Calculated properties

[r²SCAN] SrCu3Au2 (space group P6/mmm), 197Au Mössbauer spectrum: electric quadrupole splitting at the gold nucleus = -2.47 mm/s, electric field gradient V_zz at Au = -23.3 ×10²¹ V/m², EFG asymmetry parameter η at the Au site = 0.00